Simulation summary

At the r2SCAN level, Ba2O4V(001) (space group I4/mmm, no. 139) (19.9 Å thick layer) shows a largest spin moment on one atom of 0.977 μB. According to PBEsol, a neutral silicon monovacancy in NSi3Ta5 (space group P63/mcm, no. 193) (relative to the pure elements, supercell of 36 atoms) has a defect formation energy of 2.99 eV. According to SevenNet-l3i5 (machine-learned potential), CuTa5 (space group C2/m, no. 12) (remark: doubtful: it relaxed to a cell whose proportions differ from the given one's by over 8%) has an energy of formation of 0.06 eV per atom. According to r²SCAN+rVV10, Fe3Si4(010) (space group C2/m, no. 12) (5.4 Å thick layer) has a surface energy of 2.09 J/m². At the PBEsol level, the (010) surface of Hf5Zn (space group Cmmm) (6.5 Å film) shows a density of states within about 0.2 eV of the Fermi level of 1.818 states/eV per atom. At the r2SCAN level, chromium incorporated on the niobium sublattice in Mo3Nb2Ti (space group P4/mmm, no. 123) (1 in every 8 substituted) shows a density of states within about 0.4 eV of the Fermi level of 0.977 states/eV per atom. At the N12 level, In15V (space group Immm, no. 71) (near configuration) (remark: doubtful: it includes the strain energy of another functional's geometry) shows an interaction energy of the pair (negative for attraction) of -0.502 eV. According to PBEsol, CCrMn2(110) (space group Cmcm, no. 63) (7.6 Å thick layer) (remark: doubtful) has a theoretical band gap of 0.00 eV.